Calculated properties

When a (001) film of NbIr (roughly 10 Å in thickness, outermost Nb sites occupied by V) is calculated with DFT (PBEsol), the average nearest-neighbor distance is 2.594 Å, the out-of-plane distance between the outermost atoms is 7.314 Å and the distance from a substituent to the closest unsubstituted atom of the slab is 2.505 Å.

When the V₂Ni₃(001) surface in Cmcm (4.1 Å thick layer) is calculated with DFT (PBEsol), the average nearest-neighbor distance is 2.318 Å, the slab thickness between the outermost nuclei is 1.978 Å and the shortest interatomic contact is 2.302 Å.

When the LaPtPdIn(101̄0) surface in P6₃mc (4.0 Å thick layer) is calculated with r2SCAN meta-GGA, the average nearest-neighbor distance is 2.679 Å, the slab thickness between the outermost nuclei is 2.694 Å and the shortest interatomic contact is 2.660 Å.

We ran r2SCAN meta-GGA on the (100) surface of Ir3RhIn4 in I4/mmm (6.9 Å film) and found that its average nearest-neighbor distance is 2.728 Å, its slab thickness between the outermost nuclei is 4.939 Å and its shortest interatomic contact is 2.654 Å.

We ran r2SCAN+D3(BJ) on a sheet of HfSn₄S₉Se in Cm (2-layer slab) and found that its average nearest-neighbor distance is 2.564 Å, its out-of-plane distance between the outermost atoms is 9.111 Å and its mean spacing of neighbouring layers is 6.008 Å.

We ran HSE06 hybrid DFT on the (010) surface of Sr2ZnNAs in P21/m (8.0 Å film) and found that its average nearest-neighbor distance is 2.205 Å, its slab thickness between the outermost nuclei is 5.881 Å and its shortest interatomic contact is 1.814 Å.

When the MoNiAs(101̄0) surface in P6̄2m (20.6 Å thick layer) is calculated with r2SCAN meta-GGA, the average nearest-neighbor distance is 2.360 Å, the slab thickness between the outermost nuclei is 19.74 Å and the shortest interatomic contact is 2.246 Å.

When the ordered Mg₀.₂Cd₀.₄Hg₀.₄Se(100) surface in I4̄m2 (4.3 Å thick layer) is calculated with r2SCAN meta-GGA, the average nearest-neighbor distance is 2.562 Å, the slab thickness between the outermost nuclei is 2.843 Å and the shortest interatomic contact is 2.493 Å.

When the Zr₆ZnSb₂(101̄0) surface in P6̄2m (6.6 Å thick layer) is calculated with r2SCAN meta-GGA, the average nearest-neighbor distance is 2.822 Å, the slab thickness between the outermost nuclei is 4.589 Å and the shortest interatomic contact is 2.661 Å.

When the MgYNi₂Ga₂(101̄0) surface in P3̄m1 (14.4 Å thick layer) is calculated with r2SCAN meta-GGA, the average nearest-neighbor distance is 2.522 Å, the slab thickness between the outermost nuclei is 13.21 Å and the shortest interatomic contact is 2.295 Å.

We ran HSE06 hybrid DFT on the Ca₃Ag₂F₈(001) surface in P2/m (9.6 Å thick layer) and found that its average nearest-neighbor distance is 2.268 Å, its slab thickness between the outermost nuclei is 8.538 Å and its shortest interatomic contact is 2.219 Å.

When the (010) surface of BaBi2O6 in Fddd (4.0 Å film) is calculated with HSE06 hybrid DFT, the average nearest-neighbor distance is 2.070 Å, the slab thickness between the outermost nuclei is 2.373 Å and the shortest interatomic contact is 1.953 Å.

When the Ni₂Cu₁₃(001) surface in P1̄ (13.9 Å thick layer) is calculated with r2SCAN meta-GGA, the average nearest-neighbor distance is 2.452 Å, the slab thickness between the outermost nuclei is 13.06 Å and the shortest interatomic contact is 2.344 Å.

When the Ba₂MgF₆(101̄0) surface in P3̄m1 (14.9 Å thick layer) is calculated with HSE06 hybrid DFT, the average nearest-neighbor distance is 2.155 Å, the slab thickness between the outermost nuclei is 13.44 Å and the shortest interatomic contact is 1.935 Å.

When the LaCO(010) surface in C2/m (5.9 Å thick layer) is calculated with r2SCAN meta-GGA, the average nearest-neighbor distance is 1.947 Å, the slab thickness between the outermost nuclei is 4.112 Å and the shortest interatomic contact is 1.254 Å.

We ran r2SCAN meta-GGA on the (100) surface of Ni2AgSn in Ama2 (4.4 Å film) and found that its average nearest-neighbor distance is 2.531 Å, its slab thickness between the outermost nuclei is 2.583 Å and its shortest interatomic contact is 2.397 Å.